Crystal, Space group, System, Method, Remark, Result
rock-salt GdTe(110) slab, -, terminated by a half-occupied layer of GdTe over GdTe, r2SCAN+rVV10, -, half the trace of the surface stress tensor (tensile positive) 0.4 N/m
chalcopyrite GaCuS₂, "I-42d, no. 122", "copper interstitial (Cuᵢ), Δμ at the growth limit of lowest defect ΔH_f", r2SCAN with HSE06 band edges, further charges may be stable, defect formation enthalpy with the Fermi energy at midgap 1.78 eV
indium phosphide (InP), -, vacancy–selenium complex (v_P–Se_P), r2SCAN meta-GGA, the host may rearrange around Se_P–v_P(0), metastable E(1+/0) - E_VBM 0.41 eV
Lu2Ta2O7, Fd-3m, -, r2SCAN meta-GGA, -, calculated energy gap including spin-orbit interaction 0.00 eV